{"formula": "two-atom system of uncharged Sc and Ti in free space", "case": "head-on impact, CM-frame energies, lowest electronic state obtained", "xc": "scalar-relativistic CCSD(T)", "remark": "not checked against measurements", "closest-approach distance at 1000 eV [angstrom]": 0.4864, "closest-approach distance at 3000 eV [angstrom]": 0.3248}
{"formula": "two-atom system of uncharged O and Ne in free space", "case": "head-on impact, CM-frame energies, lowest electronic state obtained", "xc": "scalar-relativistic PBE0", "remark": "not checked against measurements", "closest-approach distance at 1 eV [angstrom]": 1.759, "closest-approach distance at 3 eV [angstrom]": 1.507, "closest-approach distance at 10 eV [angstrom]": 1.077, "closest-approach distance at 30 eV [angstrom]": 0.841, "closest-approach distance at 100 eV [angstrom]": 0.627, "closest-approach distance at 300 eV [angstrom]": 0.4509}
{"formula": "two-atom system of uncharged Sr and Zr in free space", "case": "head-on impact, CM-frame energies, lowest electronic state obtained", "xc": "scalar-relativistic LDA", "remark": "not checked against measurements", "closest-approach distance at 1 eV [angstrom]": 2.090, "closest-approach distance at 3 eV [angstrom]": 1.938, "closest-approach distance at 10 eV [angstrom]": 1.711, "closest-approach distance at 30 eV [angstrom]": 1.460, "closest-approach distance at 100 eV [angstrom]": 1.169, "closest-approach distance at 300 eV [angstrom]": 0.905}
{"formula": "two-atom system of uncharged Na and Sn in free space", "case": "head-on impact, CM-frame energies, lowest electronic state obtained", "xc": "scalar-relativistic r²SCAN", "remark": "not checked against measurements", "closest-approach distance at 1 eV [angstrom]": 2.045, "closest-approach distance at 3 eV [angstrom]": 1.861, "closest-approach distance at 10 eV [angstrom]": 1.559, "closest-approach distance at 30 eV [angstrom]": 1.270, "closest-approach distance at 100 eV [angstrom]": 0.994, "closest-approach distance at 300 eV [angstrom]": 0.749}
{"formula": "two-atom system of uncharged Fe and Co in free space", "case": "head-on impact, CM-frame energies, lowest electronic state obtained", "xc": "scalar-relativistic Hartree-Fock", "remark": "not checked against measurements", "closest-approach distance at 3000 eV [angstrom]": 0.3651}
{"formula": "two-atom system of uncharged Sc and Sn in free space", "case": "head-on impact, CM-frame energies, lowest electronic state obtained", "xc": "scalar-relativistic r²SCAN", "remark": "not checked against measurements", "closest-approach distance at 1000 eV [angstrom]": 0.605, "closest-approach distance at 3000 eV [angstrom]": 0.4154}
{"formula": "two-atom system of uncharged Al and Hf in free space", "case": "head-on impact, CM-frame energies, lowest electronic state obtained", "xc": "scalar-relativistic PBE0", "remark": "not checked against measurements", "closest-approach distance at 300 eV [angstrom]": 0.774, "closest-approach distance at 1000 eV [angstrom]": 0.547, "closest-approach distance at 3000 eV [angstrom]": 0.3795}
{"formula": "two-atom system of uncharged Ba and Pb in free space", "case": "head-on impact, CM-frame energies, lowest electronic state obtained", "xc": "scalar-relativistic Hartree-Fock", "remark": "not checked against measurements", "closest-approach distance at 300 eV [angstrom]": 1.068, "closest-approach distance at 1000 eV [angstrom]": 0.798, "closest-approach distance at 3000 eV [angstrom]": 0.584}
{"formula": "two-atom system of uncharged O and Mn in free space", "case": "head-on impact, CM-frame energies, lowest electronic state obtained", "xc": "scalar-relativistic ωB97M-V", "remark": "not checked against measurements", "closest-approach distance at 1 eV [angstrom]": 1.272, "closest-approach distance at 3 eV [angstrom]": 1.224, "closest-approach distance at 10 eV [angstrom]": 1.102, "closest-approach distance at 30 eV [angstrom]": 0.930, "closest-approach distance at 100 eV [angstrom]": 0.722, "closest-approach distance at 300 eV [angstrom]": 0.551}
{"formula": "an isolated pair of neutral He and F atoms", "case": "lowest electronic state found, head-on collision, by centre-of-mass energy", "xc": "scalar-relativistic MP2", "remark": "not checked against measurements", "closest-approach distance at 1000 eV [angstrom]": 0.1308, "closest-approach distance at 3000 eV [angstrom]": 0.0605}
{"formula": "two-atom system of uncharged He and Rh in free space", "case": "head-on impact, CM-frame energies, lowest electronic state obtained", "xc": "scalar-relativistic LDA", "remark": "not checked against measurements", "closest-approach distance at 1 eV [angstrom]": 1.353, "closest-approach distance at 3 eV [angstrom]": 1.228, "closest-approach distance at 10 eV [angstrom]": 1.041, "closest-approach distance at 30 eV [angstrom]": 0.843, "closest-approach distance at 100 eV [angstrom]": 0.619, "closest-approach distance at 300 eV [angstrom]": 0.4397}
{"formula": "two-atom system of uncharged Al and I in free space", "case": "head-on impact, CM-frame energies, lowest electronic state obtained", "xc": "scalar-relativistic MP2", "remark": "not checked against measurements", "closest-approach distance at 1 eV [angstrom]": 1.850, "closest-approach distance at 3 eV [angstrom]": 1.775, "closest-approach distance at 10 eV [angstrom]": 1.609, "closest-approach distance at 30 eV [angstrom]": 1.369, "closest-approach distance at 100 eV [angstrom]": 1.049, "closest-approach distance at 300 eV [angstrom]": 0.795}
{"formula": "two-atom system of uncharged Br and La in free space", "case": "head-on impact, CM-frame energies, lowest electronic state obtained", "xc": "scalar-relativistic LDA", "remark": "not checked against measurements", "closest-approach distance at 1000 eV [angstrom]": 0.687, "closest-approach distance at 3000 eV [angstrom]": 0.4847}
{"formula": "two-atom system of uncharged Ga and Ir in free space", "case": "head-on impact, CM-frame energies, lowest electronic state obtained", "xc": "scalar-relativistic LDA", "remark": "not checked against measurements", "closest-approach distance at 300 eV [angstrom]": 0.887, "closest-approach distance at 1000 eV [angstrom]": 0.664, "closest-approach distance at 3000 eV [angstrom]": 0.4914}
{"formula": "an isolated pair of neutral Co and Bi atoms", "case": "lowest electronic state found, head-on collision, by centre-of-mass energy", "xc": "scalar-relativistic ωB97M-V", "remark": "not checked against measurements", "closest-approach distance at 1000 eV [angstrom]": 0.667, "closest-approach distance at 3000 eV [angstrom]": 0.4888}
{"formula": "two-atom system of uncharged K and La in free space", "case": "head-on impact, CM-frame energies, lowest electronic state obtained", "xc": "scalar-relativistic r²SCAN", "remark": "not checked against measurements", "closest-approach distance at 300 eV [angstrom]": 0.866, "closest-approach distance at 1000 eV [angstrom]": 0.604, "closest-approach distance at 3000 eV [angstrom]": 0.4161}
{"formula": "two-atom system of uncharged Zn and Cs in free space", "case": "head-on impact, CM-frame energies, lowest electronic state obtained", "xc": "scalar-relativistic LDA", "remark": "not checked against measurements", "closest-approach distance at 1 eV [angstrom]": 2.579, "closest-approach distance at 3 eV [angstrom]": 2.162, "closest-approach distance at 10 eV [angstrom]": 1.760, "closest-approach distance at 30 eV [angstrom]": 1.441, "closest-approach distance at 100 eV [angstrom]": 1.129, "closest-approach distance at 300 eV [angstrom]": 0.887}
{"formula": "an isolated pair of neutral Mn and Br atoms", "case": "lowest electronic state found, head-on collision, by centre-of-mass energy", "xc": "scalar-relativistic Hartree-Fock", "remark": "not checked against measurements", "closest-approach distance at 1 eV [angstrom]": 1.858, "closest-approach distance at 3 eV [angstrom]": 1.774, "closest-approach distance at 10 eV [angstrom]": 1.588, "closest-approach distance at 30 eV [angstrom]": 1.330, "closest-approach distance at 100 eV [angstrom]": 1.042, "closest-approach distance at 300 eV [angstrom]": 0.801}
{"formula": "an isolated pair of neutral Ge and Y atoms", "case": "lowest electronic state found, head-on collision, by centre-of-mass energy", "xc": "scalar-relativistic MP2", "remark": "not checked against measurements", "closest-approach distance at 1 eV [angstrom]": 1.950, "closest-approach distance at 3 eV [angstrom]": 1.838, "closest-approach distance at 30 eV [angstrom]": 1.384, "closest-approach distance at 100 eV [angstrom]": 1.096, "closest-approach distance at 300 eV [angstrom]": 0.840, "closest-approach distance at 1000 eV [angstrom]": 0.614}
{"formula": "two-atom system of uncharged N and Pb in free space", "case": "head-on impact, CM-frame energies, lowest electronic state obtained", "xc": "scalar-relativistic PBE0", "remark": "not checked against measurements", "closest-approach distance at 1000 eV [angstrom]": 0.4871, "closest-approach distance at 3000 eV [angstrom]": 0.325}
{"formula": "an isolated pair of neutral O and S atoms", "case": "lowest electronic state found, head-on collision, by centre-of-mass energy", "xc": "scalar-relativistic LDA", "remark": "not checked against measurements", "closest-approach distance at 1 eV [angstrom]": 1.116, "closest-approach distance at 3 eV [angstrom]": 1.088, "closest-approach distance at 10 eV [angstrom]": 1.018, "closest-approach distance at 30 eV [angstrom]": 0.903, "closest-approach distance at 100 eV [angstrom]": 0.731, "closest-approach distance at 300 eV [angstrom]": 0.525}
{"formula": "two-atom system of uncharged Na and V in free space", "case": "head-on impact, CM-frame energies, lowest electronic state obtained", "xc": "scalar-relativistic MP2", "remark": "not checked against measurements; less sure, as one determinant describes the pair poorly", "closest-approach distance at 1 eV [angstrom]": 2.017, "closest-approach distance at 3 eV [angstrom]": 1.745}
{"formula": "two-atom system of uncharged Mn and Ga in free space", "case": "head-on impact, CM-frame energies, lowest electronic state obtained", "xc": "scalar-relativistic MP2", "remark": "not checked against measurements; less sure, as one determinant describes the pair poorly", "closest-approach distance at 30 eV [angstrom]": 1.245}
{"formula": "two-atom system of uncharged Li and Xe in free space", "case": "head-on impact, CM-frame energies, lowest electronic state obtained", "xc": "scalar-relativistic LDA", "remark": "not checked against measurements", "closest-approach distance at 1 eV [angstrom]": 2.075, "closest-approach distance at 3 eV [angstrom]": 1.786, "closest-approach distance at 10 eV [angstrom]": 1.452, "closest-approach distance at 30 eV [angstrom]": 1.124, "closest-approach distance at 100 eV [angstrom]": 0.790, "closest-approach distance at 300 eV [angstrom]": 0.553}
{"formula": "two-atom system of uncharged As and Os in free space", "case": "head-on impact, CM-frame energies, lowest electronic state obtained", "xc": "scalar-relativistic ωB97M-V", "remark": "not checked against measurements; lacks spin-orbit coupling, which matters here", "closest-approach distance at 1 eV [angstrom]": 1.757, "closest-approach distance at 3 eV [angstrom]": 1.696, "closest-approach distance at 10 eV [angstrom]": 1.569, "closest-approach distance at 30 eV [angstrom]": 1.389, "closest-approach distance at 100 eV [angstrom]": 1.141, "closest-approach distance at 300 eV [angstrom]": 0.906}
{"formula": "two-atom system of uncharged S and Ta in free space", "case": "head-on impact, CM-frame energies, lowest electronic state obtained", "xc": "scalar-relativistic Hartree-Fock", "remark": "not checked against measurements", "closest-approach distance at 1000 eV [angstrom]": 0.578, "closest-approach distance at 3000 eV [angstrom]": 0.4085}
{"formula": "two-atom system of uncharged F and Y in free space", "case": "head-on impact, CM-frame energies, lowest electronic state obtained", "xc": "scalar-relativistic MP2", "remark": "not checked against measurements", "closest-approach distance at 1000 eV [angstrom]": 0.4468, "closest-approach distance at 3000 eV [angstrom]": 0.2918}
{"formula": "two-atom system of uncharged Nb and Tl in free space", "case": "head-on impact, CM-frame energies, lowest electronic state obtained", "xc": "scalar-relativistic Hartree-Fock", "remark": "not checked against measurements", "closest-approach distance at 300 eV [angstrom]": 0.989, "closest-approach distance at 1000 eV [angstrom]": 0.741, "closest-approach distance at 3000 eV [angstrom]": 0.539}
{"formula": "two-atom system of uncharged Sr and Pd in free space", "case": "head-on impact, CM-frame energies, lowest electronic state obtained", "xc": "scalar-relativistic MP2", "remark": "not checked against measurements; less sure, as one determinant describes the pair poorly", "closest-approach distance at 1000 eV [angstrom]": 0.672}
{"formula": "two-atom system of uncharged Pd and La in free space", "case": "head-on impact, CM-frame energies, lowest electronic state obtained", "xc": "scalar-relativistic LDA", "remark": "not checked against measurements", "closest-approach distance at 1 eV [angstrom]": 1.753, "closest-approach distance at 3 eV [angstrom]": 1.704, "closest-approach distance at 10 eV [angstrom]": 1.589, "closest-approach distance at 30 eV [angstrom]": 1.418, "closest-approach distance at 100 eV [angstrom]": 1.188, "closest-approach distance at 300 eV [angstrom]": 0.968}
{"formula": "two-atom system of uncharged Y and Nb in free space", "case": "head-on impact, CM-frame energies, lowest electronic state obtained", "xc": "scalar-relativistic PBE0", "remark": "not checked against measurements", "closest-approach distance at 1000 eV [angstrom]": 0.652, "closest-approach distance at 3000 eV [angstrom]": 0.4658}
{"formula": "an isolated pair of neutral Kr and Re atoms", "case": "lowest electronic state found, head-on collision, by centre-of-mass energy", "xc": "scalar-relativistic PBE0", "remark": "not checked against measurements; lacks spin-orbit coupling, which matters here", "closest-approach distance at 1 eV [angstrom]": 2.506, "closest-approach distance at 3 eV [angstrom]": 2.124, "closest-approach distance at 10 eV [angstrom]": 1.772, "closest-approach distance at 30 eV [angstrom]": 1.482, "closest-approach distance at 100 eV [angstrom]": 1.186}